At the r2SCAN level, the 48 In atoms in amorphous InZnO_x (In/Zn = 2/1) (pristine, quenched model 3) (remark: such values missed their lab check, which had only other elements; a learned potential made the glass) shows an overall mean magnitude of the ¹¹⁵In NMR quadrupolar coupling C_Q of 200 MHz, a magnitude of the ¹¹⁵In quadrupole coupling constant C_Q averaged over the 23 atoms with 5 O nearest neighbors of 226 MHz and a magnitude of the ¹¹⁵In quadrupole coupling constant C_Q averaged over the 24 atoms with 6 O nearest neighbors of 172 MHz. According to HSE06 on r2SCAN geometries, the 48 In atoms in amorphous indium gallium zinc oxide with an atomic ratio of In:Ga:Zn = 4:1:1 (pristine, quenched model 7) (remark: such values missed their lab check, which had only other elements; a learned potential made the glass) has an overall mean magnitude of the ¹¹⁵In NMR quadrupolar coupling C_Q of 195 MHz, a magnitude of the ¹¹⁵In quadrupole coupling constant C_Q averaged over the 6 atoms with 4 O nearest neighbors of 218 MHz, a magnitude of the ¹¹⁵In quadrupole coupling constant C_Q averaged over the 15 atoms with 5 O nearest neighbors of 197 MHz and a magnitude of the ¹¹⁵In quadrupole coupling constant C_Q averaged over the 26 atoms with 6 O nearest neighbors of 186 MHz.